DFT results

Q: What does rev-vdW-DF2 give for Ir(acac)(CO)2(a) → Ir(acac)(CO)(a) + CO(a) over Ir(211) carrying a preadsorbed Si layer of 2.2 per nm² (1.82 nm² cell, acac: acetylacetonate)?
A: The Ir-C distance in the transition state (breaking bond) is 2.57 Å, the magnitude of the transition state's imaginary frequency (rigid slab) is 77 cm-1, the net Bader charge on the adsorbate in the transition state is -0.43 e and the zero-point correction to the forward barrier is -0.02 eV.